Calculated properties

Compound; Space group; Method; Wavelength of the dip in reflectivity [nm]; Reflectance at the dip [%]
CuMnRh2; P4/mmm, tetragonal; r2SCAN meta-GGA; 610; 62
Au2Pd3Y2; C2/m, monoclinic; r2SCAN meta-GGA; 430; 41
Ga2Pd2YZn; P-3m1, trigonal; r2SCAN meta-GGA; 400; 35
AsBaRh; P2_13, cubic; r2SCAN+rVV10; 740; 40
AgCTi3; Cmcm, orthorhombic; r2SCAN meta-GGA; 400; 40
Sb2Sc6SeTe3; C2/m, monoclinic; r2SCAN meta-GGA; 580; 31
IrYZn2; Pnma, orthorhombic; r2SCAN meta-GGA; 410; 47
As5AuLa6; C2/m, monoclinic; r2SCAN+rVV10; 470; 31
AlCaSn; Pnma, orthorhombic; r2SCAN meta-GGA; 560; 51
S2Sc6SiTe3; C2/m, monoclinic; r2SCAN meta-GGA; 440; 30
Ga3TiZn3; R-3m, rhombohedral; r2SCAN meta-GGA; 750; 50
Ge6Ru7Ti4; Im-3m, cubic; r2SCAN meta-GGA; 420; 52
Ge2LaSc; Pnma, orthorhombic; r2SCAN meta-GGA; 650; 41
Cu3PtY2; Pmm2, orthorhombic; r2SCAN meta-GGA; 550; 46
MgZrZn2; P4/mmm; r2SCAN meta-GGA; 420; 38
Ca2CuNi; R3m, rhombohedral; r2SCAN+rVV10; 580; 47